Calculated properties

crystal; system; theory; remark; transition level above valence band of amorphous Si3N4 (+3/+1) [eV]
an N vacancy near the interface of SiO2 on Si3N4 (model 2); 0.0 Å into the amorphous Si3N4 from interface 1; HISS; "one site in one model; the defect moves or rebonds away from this site; includes a wider rearrangement of the stack; its rebonding leaves an atom further out short of a bond; an unsure charge correction; the same calculation in HSE06 missed its lab check"; 1.24